Calculated properties

Task: estimate the rev-vdW-DF2 result for the reaction RhCl(CO)2* → Rh(CO)2* + Cl* on Al/Rh-terminated RhAl(110) precovered with 4.0 C2H5 per nm² (1.01 nm² cell).
Answer: TS Rh···Cl distance (bond cleavage) 2.79 Å, modulus of the imaginary harmonic frequency of the transition structure on a rigid slab 59 cm^-1, net adsorbate charge at the transition state from Bader analysis -1.17 e and ZPE(TS) − ZPE(reactant state) -0.01 eV